ωB97M-V/SMD//B3LYP-D4 with no outer waters predicts that the aqueous [Mg(SO₄)(H₂O)₅] complex (octahedral, singlet, ligand bound by 1 sulfuryl O; ligand, in any protonation state: sulfate) has a HOMO energy of -9.815 eV, a lowest unoccupied molecular orbital (LUMO) energy (state may be diffuse) of 0.484 eV, a continuum-model energy of solvation of -356.3 kJ mol⁻¹ and a dipole moment of 28.91 D.
ωB97M-V/SMD//B3LYP-D4 with no outer waters predicts that the aqueous species Ga(N₂H₅)(OH)(H₂O)₄³⁺ (octahedral, singlet, ligand bound by 1 amine N, protonated at amine N; ligand, in any protonation state: hydrazine) has a HOMO energy of -11.517 eV, a lowest unoccupied molecular orbital (LUMO) energy (state may be diffuse) of 0.135 eV, a continuum-model energy of solvation of -1925.2 kJ mol⁻¹ and a dipole moment (origin at the center of mass) of 8.82 D.
ωB97M-V/SMD//B3LYP-D4 with no outer waters predicts that [Ti(OH)₂(H₂O)₄]+ (solvent: water) (octahedral, spin multiplicity 2) has a HOMO energy of -8.258 eV, a lowest unoccupied molecular orbital (LUMO) energy (state may be diffuse) of 0.453 eV, a continuum-model energy of solvation of -357.1 kJ mol⁻¹ and a dipole moment (origin at the center of mass) of 3.32 D.
ωB97M-V/SMD//B3LYP-D4 with no outer waters gives aqueous [Zr(H3SiO4)(OH)(H2O)6]²⁺ (dodecahedral, singlet, ligand bound by 1 O, protonated at O ×3; ligand, in any protonation state: silicate) a HOMO energy of -11.175 eV, a lowest unoccupied molecular orbital (LUMO) energy (state may be diffuse) of 0.296 eV, a continuum-model energy of solvation of -1002.2 kJ mol⁻¹ and a dipole moment (origin at the center of mass) of 23.31 D.
ωB97M-V/SMD//B3LYP-D4 with no outer waters gives [TaO(H₃SiO₄)(OH)₃(H₂O)]- (solvent: water) (distorted octahedral, singlet, ligand bound by 1 O, protonated at O ×3; ligand, in any protonation state: silicate) a HOMO energy of -10.283 eV, a lowest unoccupied molecular orbital (LUMO) energy (state may be diffuse) of 0.646 eV, a continuum-model energy of solvation of -362.3 kJ mol⁻¹ and a dipole moment (origin at the center of mass) of 14.24 D.
ωB97M-V/SMD//B3LYP-D4 with no outer waters predicts that [Mn(NH₂OH)(OH)(H₂O)₄]+ (solvent: water) (octahedral, sextet, ligand bound by 1 amine N, protonated at O on N; ligand, in any protonation state: hydroxylamine) has a HOMO energy of -8.648 eV, a lowest unoccupied molecular orbital (LUMO) energy (state may be diffuse) of 0.462 eV, a continuum-model energy of solvation of -345.0 kJ mol⁻¹ and a dipole moment (origin at the center of mass) of 10.57 D.
ωB97M-V/SMD//B3LYP-D4 with no outer waters gives [Ta(O₂)(OH)₄(H₂O)]- (solvent: water) (distorted pentagonal bipyramidal, singlet, ligand bound by 2 O; ligand, in any protonation state: peroxide) a HOMO energy of -9.012 eV, a lowest unoccupied molecular orbital (LUMO) energy (state may be diffuse) of 0.773 eV, a continuum-model energy of solvation of -387.9 kJ mol⁻¹ and a dipole moment (origin at the center of mass) of 14.29 D.
ωB97M-V/SMD//B3LYP-D4 with no outer waters gives the aqueous [Cu(OH)(H₂O)] complex (linear, S = 0) a HOMO energy of -8.976 eV, a lowest unoccupied molecular orbital (LUMO) energy (state may be diffuse) of 0.593 eV, a continuum-model energy of solvation of -108.3 kJ mol⁻¹ and a dipole moment of 9.76 D.
ωB97M-V/SMD//B3LYP-D4 with no outer waters gives aqueous [In(C2H7NO)(H2O)4]³⁺ (octahedral, singlet, ligand bound by 1 alcohol OH and 1 amine N, protonated at coordinated alcohol O; ligand, in any protonation state: ethanolamine) a HOMO energy of -11.720 eV, a lowest unoccupied molecular orbital (LUMO) energy (state may be diffuse) of -0.147 eV, a continuum-model energy of solvation of -1863.6 kJ mol⁻¹ and a dipole moment (origin at the center of mass) of 5.77 D.
ωB97M-V/SMD//B3LYP-D4 with no outer waters predicts that [Bi(C₂H₅O₇P₂)(OH)(H₂O)₄]- (solvent: water) (distorted pentagonal bipyramidal, singlet, ligand bound by 2 phosphoryl O, protonated at alcohol O and phosphoryl O; ligand, in any protonation state: 1-hydroxyethane-1,1-diphosphonate) has a HOMO energy of -9.489 eV, a lowest unoccupied molecular orbital (LUMO) energy (state may be diffuse) of 0.728 eV, a continuum-model energy of solvation of -451.0 kJ mol⁻¹ and a dipole moment (origin at the center of mass) of 22.41 D.
ωB97M-V/SMD//B3LYP-D4 with no outer waters predicts that aqueous [TiCl(H2O)5]²⁺ (octahedral, doublet) has a HOMO energy of -9.695 eV, a lowest unoccupied molecular orbital (LUMO) energy (state may be diffuse) of -0.102 eV, a continuum-model energy of solvation of -1033.0 kJ mol⁻¹ and a dipole moment (origin at the center of mass) of 16.95 D.
ωB97M-V/SMD//B3LYP-D4 with no outer waters predicts that the aqueous [SiF₃(OH)(H₂O)] complex (trigonal bipyramid, spin singlet) has a HOMO energy of -12.502 eV, a lowest unoccupied molecular orbital (LUMO) energy (state may be diffuse) of 0.610 eV, a continuum-model energy of solvation of -81.2 kJ mol⁻¹ and a dipole moment of 8.88 D.
ωB97M-V/SMD//B3LYP-D4 with no outer waters predicts that the dication [Sc(NH₃)(OH)(H₂O)₄]²⁺ in water (octahedral, S = 0) has a HOMO energy of -11.391 eV, a lowest unoccupied molecular orbital (LUMO) energy (state may be diffuse) of 0.343 eV, a continuum-model energy of solvation of -897.9 kJ mol⁻¹ and a dipole moment (origin at the center of mass) of 8.46 D.
ωB97M-V/SMD//B3LYP-D4 with no outer waters predicts that [Y(HO₂)₂(H₂O)₅]+ (solvent: water) (distorted tricapped trigonal prismatic, singlet, ligand bound by 2 O and 2 OH, protonated at coordinated O ×2; ligand, in any protonation state: peroxide) has a HOMO energy of -9.562 eV, a lowest unoccupied molecular orbital (LUMO) energy (state may be diffuse) of 0.469 eV, a continuum-model energy of solvation of -416.9 kJ mol⁻¹ and a dipole moment (origin at the center of mass) of 10.80 D.
ωB97M-V/SMD//B3LYP-D4 with no outer waters gives [Mn(OH)(H₂O)₅]+ (solvent: water) (high-spin octahedral, S = 5/2) a HOMO energy of -8.683 eV, a lowest unoccupied molecular orbital (LUMO) energy (state may be diffuse) of 0.419 eV, a continuum-model energy of solvation of -358.9 kJ mol⁻¹ and a dipole moment (origin at the center of mass) of 7.90 D.
ωB97M-V/SMD//B3LYP-D4 with no outer waters gives [WO₂F₂(OH)(H₂O)]- (solvent: water) (S = 0 state in a distorted octahedral environment) a HOMO energy of -10.572 eV, a lowest unoccupied molecular orbital (LUMO) energy (state may be diffuse) of 0.867 eV, a continuum-model energy of solvation of -302.1 kJ mol⁻¹ and a dipole moment (origin at the center of mass) of 7.74 D.
ωB97M-V/SMD//B3LYP-D4 with no outer waters predicts that the BiCl₅(H₂O)²⁻ ion in water solution (octahedral, S = 0) has a HOMO energy of -8.515 eV, a lowest unoccupied molecular orbital (LUMO) energy (state may be diffuse) of 0.677 eV, a continuum-model energy of solvation of -697.1 kJ mol⁻¹ and a dipole moment (origin at the center of mass) of 7.67 D.
ωB97M-V/SMD//B3LYP-D4 with no outer waters gives the aqueous species In(NH₃)₄(H₂O)₂³⁺ (octahedral, S = 0) a HOMO energy of -11.716 eV, a lowest unoccupied molecular orbital (LUMO) energy (state may be diffuse) of -0.009 eV, a continuum-model energy of solvation of -1812.8 kJ mol⁻¹ and a dipole moment (origin at the center of mass) of 0.10 D.
ωB97M-V/SMD//B3LYP-D4 with no outer waters predicts that aqueous [Al(C5H7O2)2(H2O)2]⁺ (octahedral, singlet, ligand bound by 4 carbonyl O; ligand, in any protonation state: acetylacetonate) has a HOMO energy of -9.197 eV, a lowest unoccupied molecular orbital (LUMO) energy (state may be diffuse) of 0.301 eV, a continuum-model energy of solvation of -249.3 kJ mol⁻¹ and a dipole moment (origin at the center of mass) of 8.30 D.
ωB97M-V/SMD//B3LYP-D4 with no outer waters predicts that aqueous [Cd(HPO4)(H2O)5] (distorted octahedral, singlet, ligand bound by 1 phosphoryl O, protonated at phosphoryl O; ligand, in any protonation state: phosphate) has a HOMO energy of -9.673 eV, a lowest unoccupied molecular orbital (LUMO) energy (state may be diffuse) of 0.367 eV, a continuum-model energy of solvation of -301.4 kJ mol⁻¹ and a dipole moment of 21.76 D.
ωB97M-V/SMD//B3LYP-D4 with no outer waters gives aqueous [Cu(C2O4)2(H2O)]²⁻ (square pyramidal, doublet, ligand bound by 4 carboxyl O; ligand, in any protonation state: oxalate) a HOMO energy of -9.414 eV, a lowest unoccupied molecular orbital (LUMO) energy (state may be diffuse) of -0.008 eV, a continuum-model energy of solvation of -759.5 kJ mol⁻¹ and a dipole moment (origin at the center of mass) of 5.97 D.
ωB97M-V/SMD//B3LYP-D4 with no outer waters gives the aqueous species Ga(C₃H₃NS)(H₂O)₅³⁺ (octahedral, singlet, ligand bound by 1 ring N; ligand, in any protonation state: thiazole) a HOMO energy of -10.218 eV, a lowest unoccupied molecular orbital (LUMO) energy (state may be diffuse) of 0.122 eV, a continuum-model energy of solvation of -1822.2 kJ mol⁻¹ and a dipole moment (origin at the center of mass) of 16.72 D.
ωB97M-V/SMD//B3LYP-D4 with no outer waters predicts that [Ce(C₂H₄NO₂)(OH)(H₂O)₅]+ (solvent: water) (distorted dodecahedral, doublet, ligand bound by 1 amine N and 1 carboxyl O; ligand, in any protonation state: glycinate) has a HOMO energy of -8.310 eV, a lowest unoccupied molecular orbital (LUMO) energy (state may be diffuse) of 0.330 eV, a continuum-model energy of solvation of -514.6 kJ mol⁻¹ and a dipole moment (origin at the center of mass) of 23.40 D.
ωB97M-V/SMD//B3LYP-D4 with no outer waters predicts that [TiF₅(H₂O)]- (solvent: water) (octahedral, S = 0) has a HOMO energy of -12.261 eV, a lowest unoccupied molecular orbital (LUMO) energy (state may be diffuse) of 0.364 eV, a continuum-model energy of solvation of -274.8 kJ mol⁻¹ and a dipole moment (origin at the center of mass) of 6.73 D.
ωB97M-V/SMD//B3LYP-D4 with no outer waters gives the dication [Ni(NH₃)₄(H₂O)₂]²⁺ in water (octahedral, S = 1) a HOMO energy of -9.534 eV, a lowest unoccupied molecular orbital (LUMO) energy (state may be diffuse) of 0.589 eV, a continuum-model energy of solvation of -828.6 kJ mol⁻¹ and a dipole moment (origin at the center of mass) of 3.49 D.
ωB97M-V/SMD//B3LYP-D4 with no outer waters predicts that [Hg(C₃H₄N₂)(OH)(H₂O)]+ (solvent: water) (T-shaped, singlet, ligand bound by 1 ring N, protonated at ring N; ligand, in any protonation state: imidazole) has a HOMO energy of -9.696 eV, a lowest unoccupied molecular orbital (LUMO) energy (state may be diffuse) of 0.397 eV, a continuum-model energy of solvation of -293.5 kJ mol⁻¹ and a dipole moment (origin at the center of mass) of 11.69 D.
ωB97M-V/SMD//B3LYP-D4 with no outer waters predicts that [VOF₂(H₂O)₃]+ (solvent: water) (S = 0 state in a distorted octahedral environment) has a HOMO energy of -12.644 eV, a lowest unoccupied molecular orbital (LUMO) energy (state may be diffuse) of -1.996 eV, a continuum-model energy of solvation of -405.7 kJ mol⁻¹ and a dipole moment (origin at the center of mass) of 15.43 D.
ωB97M-V/SMD//B3LYP-D4 with no outer waters gives aqueous [Cu(H2PO2)(H2O)5]⁺ (octahedral, doublet, ligand bound by 1 O; ligand, in any protonation state: hypophosphite) a HOMO energy of -10.500 eV, a lowest unoccupied molecular orbital (LUMO) energy (state may be diffuse) of -0.806 eV, a continuum-model energy of solvation of -349.5 kJ mol⁻¹ and a dipole moment (origin at the center of mass) of 11.27 D.
ωB97M-V/SMD//B3LYP-D4 with no outer waters predicts that aqueous C5H9NO4 (singlet, protonated at amine N and carboxyl O; ligand, in any protonation state: L-glutamate) has a HOMO energy of -9.943 eV, a lowest unoccupied molecular orbital (LUMO) energy (state may be diffuse) of 0.902 eV, a continuum-model energy of solvation of -165.8 kJ mol⁻¹ and a dipole moment of 13.66 D.
ωB97M-V/SMD//B3LYP-D4 with no outer waters predicts that the aqueous [WF₆(H₂O)] complex (capped trigonal prismatic, singlet) has a HOMO energy of -13.377 eV, a lowest unoccupied molecular orbital (LUMO) energy (state may be diffuse) of -1.703 eV, a continuum-model energy of solvation of -58.1 kJ mol⁻¹ and a dipole moment of 7.03 D.
ωB97M-V/SMD//B3LYP-D4 with no outer waters predicts that aqueous [SbCl3(H2O)] (seesaw, singlet) has a HOMO energy of -10.047 eV, a lowest unoccupied molecular orbital (LUMO) energy (state may be diffuse) of 0.063 eV, a continuum-model energy of solvation of -76.1 kJ mol⁻¹ and a dipole moment of 9.17 D.
ωB97M-V/SMD//B3LYP-D4 with no outer waters gives aqueous [MoO2F4]²⁻ (octahedral, singlet) a HOMO energy of -10.392 eV, a lowest unoccupied molecular orbital (LUMO) energy (state may be diffuse) of 0.197 eV, a continuum-model energy of solvation of -856.8 kJ mol⁻¹ and a dipole moment (origin at the center of mass) of 2.56 D.